Computed values

formula	space group	system	measured	theory	result
RbCsAg2Te2	No. 12	-	-	HSE06	cell parameter a 8.384 Å; unit-cell parameter b 4.843 Å; lattice parameter c 10.85 Å; crystallographic density Dx 5.195 g/cc; average nearest-neighbor distance ⟨dNN⟩ 3.160 Å; Cs–neighbour distance averaged over the 12 closest atoms 3.974 Å
Pd3Au	I4/mmm	at 2 GPa	-	r²SCAN	cell parameter a 3.950 Å; lattice parameter c 7.887 Å; crystallographic density Dx 13.93 g/cc; average nearest-neighbor distance ⟨dNN⟩ 2.791 Å; minimum first-shell coordination distance d_min of Au 2.791 Å; longest Au bond length in the first coordination shell 2.793 Å
LiVN2	No. 122	-	-	r²SCAN	cell parameter a 4.635 Å; lattice parameter c 8.371 Å; crystallographic density Dx 3.173 g/cc; average nearest-neighbor distance ⟨dNN⟩ 1.877 Å
yttrium vanadate (YVO4)	No. 141	-1.5% biaxial strain in the (001) plane	unstrained YVO4 (I41/amd): density 4.22 g/cm³ (298 K); unstrained YVO4 (zircon type, I41/amd): a = 7.123, c = 6.292 Å	r²SCAN	cell parameter a 7.022 Å; lattice parameter c 6.340 Å; crystallographic density Dx 4.331 g/cc; average nearest-neighbor distance ⟨dNN⟩ 1.796 Å; minimum first-shell coordination distance d_min of Y 2.262 Å; longest Y bond length in the first coordination shell 2.448 Å
LaNiPdAs2	No. 119	+1.5% biaxial strain in the (110) plane	-	PBEsol	cell parameter a 4.197 Å; lattice parameter c 10.33 Å; crystallographic density Dx 8.284 g/cc; average nearest-neighbor distance ⟨dNN⟩ 2.605 Å; minimum first-shell coordination distance d_min of Pd 2.455 Å; longest Pd bond length in the first coordination shell 2.455 Å
ZnIn2S2Se2	No. 1	-	-	r²SCAN	cell parameter a 5.601 Å; unit-cell parameter b 5.646 Å; lattice parameter c 6.926 Å; crystallographic density Dx 4.748 g/cc; average nearest-neighbor distance ⟨dNN⟩ 2.423 Å; Se–neighbour distance averaged over the 3 closest atoms 2.555 Å
K5AuO2Te	P4/mmm	-	-	HSE06	cell parameter a 5.400 Å; lattice parameter c 9.282 Å; crystallographic density Dx 3.388 g/cc; average nearest-neighbor distance ⟨dNN⟩ 2.566 Å
Ti3InN	No. 221	-	a = 4.19 Å (perovskite), density 6.15 g/cm³ (cubic, X-ray density)	r²SCAN	cell parameter a 4.181 Å; crystallographic density Dx 6.190 g/cc; average nearest-neighbor distance ⟨dNN⟩ 2.264 Å; minimum first-shell coordination distance d_min of In 2.956 Å; longest In bond length in the first coordination shell 2.956 Å
In6PAs4Sb	No. 156	-	-	r²SCAN	cell parameter a 4.336 Å; lattice parameter c 21.46 Å; crystallographic density Dx 5.424 g/cc; average nearest-neighbor distance ⟨dNN⟩ 2.644 Å
half-Heusler DyPtSb	-	-	-	PBEsol	cell parameter a 6.536 Å; crystallographic density Dx 11.40 g/cc; average nearest-neighbor distance ⟨dNN⟩ 2.830 Å; Sb–neighbour distance averaged over the 4 closest atoms 2.830 Å
MgYCu2	No. 225	-	-	PBEsol	cell parameter a 6.560 Å; crystallographic density Dx 5.654 g/cc; average nearest-neighbor distance ⟨dNN⟩ 2.841 Å
CdMgZnSSe2	No. 9	-	-	r²SCAN	cell parameter a 7.140 Å; unit-cell parameter b 12.33 Å; lattice parameter c 7.129 Å; crystallographic density Dx 4.399 g/cc; average nearest-neighbor distance ⟨dNN⟩ 2.432 Å; cell angle beta (conventional cell) 109.3 °
As2SSe2	No. 12	-	-	r2SCAN+D3(BJ)	cell parameter a 13.72 Å; unit-cell parameter b 3.667 Å; lattice parameter c 9.450 Å; crystallographic density Dx 4.774 g/cc; average nearest-neighbor distance ⟨dNN⟩ 2.392 Å; cell angle beta (conventional cell) 95.96 °
ScGaAlN3	Imm2	at 5 GPa	-	PBEsol	cell parameter a 2.980 Å; unit-cell parameter b 4.301 Å; lattice parameter c 8.887 Å; crystallographic density Dx 5.356 g/cc; average nearest-neighbor distance ⟨dNN⟩ 2.055 Å; minimum first-shell coordination distance d_min of N 2.020 Å
Ti5MoCo4	No. 123	+1.5% biaxial strain in the (110) plane	-	r²SCAN	cell parameter a 3.028 Å; lattice parameter c 14.87 Å; crystallographic density Dx 6.955 g/cc; average nearest-neighbor distance ⟨dNN⟩ 2.561 Å; minimum first-shell coordination distance d_min of Co 2.516 Å; longest Co bond length in the first coordination shell 3.166 Å
TaAl5	No. 8	-	-	r²SCAN	cell parameter a 10.32 Å; unit-cell parameter b 2.913 Å; lattice parameter c 6.671 Å; crystallographic density Dx 5.427 g/cc; average nearest-neighbor distance ⟨dNN⟩ 2.774 Å; cell angle beta (conventional cell) 105.4 °